Simulation summary

Crystal & Space group & Functional & Ratio of the middle to the lowest plasma frequency \\
\hline
Ho$_{2}$CsTe$_{3}$ & R3m & DFT-PBEsol & 11.1 \\
Tm$_{11}$S$_{15}$ & C2/m & DFT-r2SCAN & 8.3 \\